monoclinic Li2PbThSe4 (No. 10) by r2SCAN+rVV10 → electron effective mass m* 0.90 m₀
monoclinic CaAsO2Cl (No. 11) by r2SCAN → electron effective mass m* 0.89 m₀
triclinic Rb2VTe3 (No. 2) by r2SCAN+rVV10 → electron effective mass m* 4.60 m₀
CsRb2TlCl4 (P2/m) by r2SCAN+rVV10 → electron effective mass m* 0.74 m₀
SmFe3(BO3)4 (R32) by r2SCAN+U → electron effective mass m* 33.00 m₀
monoclinic SrGaH4I (No. 12) by r2SCAN → electron effective mass m* 0.78 m₀
Ca2AgSbS4 (Fmm2) by r2SCAN → electron effective mass m* 0.48 m₀
cubic FrCl (No. 225) by r2SCAN+rVV10 → electron effective mass m* 0.36 m₀